Simulation summary

Compound, System, Theory, Remark, Equilibrium trap charge state with the Fermi level at Ev of GaN [e], Stable defect charge state at EF = EC of GaN [e]
V_N near the SiO2/GaN interface on the polar faces of GaN, "interface 1 (SiO2 on Ga-polar GaN(0001)), 1.3 Å into the GaN", HISS, one site in one model; shallow levels aren't counted; the defect moves or rebonds away from this site; includes a wider rearrangement of the stack; its rebonding leaves an atom further out short of a bond, 3, -1
near-interface H_i at the GaN(0001)/pseudomorphic Al0.25Ga0.75N interface, "in the GaN layer, 2.7 Å from its Ga-polar (0001) boundary with Al0.25Ga0.75N (interface 1), +1 state bonded to 1 N, -1 state to 3 Ga", TASK, one site in one model; shallow levels aren't counted; its depth differs with its charge, 1, -1
interstitial H near the interface of Al2SiO5 on GaN(0001), "5.1 Å into the GaN from interface 2, the N face, (000-1), of GaN against Al2SiO5, bonded to 1 Ga + 1 N at charge +1, bonded to 3 Ga at charge -1", HSE06, one site in one model; shallow levels aren't counted, 1, -1
V_N near the Si3N4/GaN interface on the polar faces of GaN, "in GaN, 3.3 Å from interface 2 (GaN (000-1), N face, against Si3N4), 4 Ga neighbours", TASK, one site in one model; shallow levels aren't counted, 3, -1
near-interfacial nitrogen vacancy in the Al2O3/GaN(0001) system, "in GaN, 3.5 Å from interface 2 (GaN (000-1), N face, against Al2O3), 4 Ga neighbours", TASK, one site in one model; shallow levels aren't counted, 3, -1